Simulation summary

- HfCo$_2$Ga$_5$ [I4/mmm, No. 139], (100) facet, t$_{film}$ = 3.9 Å: GGA-PBEsol net magnetic moment 0.24 μB/atom
- Ni$_3$Cu [P4/mmm, No. 123], (110) facet, t$_{film}$ = 7.0 Å: HSE (remark: doubtful: the run may have ended in a false, metastable or unconverged electronic or spin state) net magnetic moment 0.66 μB/atom
- PdFeOTe [P4/nmm, No. 129], (100) facet, t$_{film}$ = 5.8 Å: LDA+SOC net magnetic moment 0.77 μB/atom
- Ir$_3$Co [P$\bar{6}$m2, No. 187], (11$\bar{2}$0) facet, t$_{film}$ = 5.4 Å: r²SCAN net magnetic moment 0.85 μB/atom
- Nb$_2$Fe [I4/mmm, No. 139], (100) facet, t$_{film}$ = 7.8 Å: vdW-DF-C09 net magnetic moment 0.44 μB/atom
- ZrNb$_4$Mn$_5$ [P4/mmm, No. 123], (110) facet, t$_{film}$ = 6.5 Å: r²SCAN net magnetic moment 0.81 μB/atom
- Mn6Co5Ge [Cmmm], (010) surface, 6.0 Å film: GGA-PBEsol net magnetic moment 1.91 μB/atom
- CrPdAgAu [Pmmm, No. 47]: HSE net magnetic moment 1.12 μB/atom
- CoNi3 [P4/mmm], (110) surface, 6.9 Å film: optPBE-vdW net magnetic moment 0.91 μB/atom
- rutile MoO2 [P42/mnm]: GGA-PBEsol net magnetic moment 0.62 μB/atom
- BaAgVTe3 [P21/m]: HSE net magnetic moment 0.33 μB/atom
- ReMoAu$_{10}$ [Imm2, No. 44]: WC net magnetic moment 0.14 μB/atom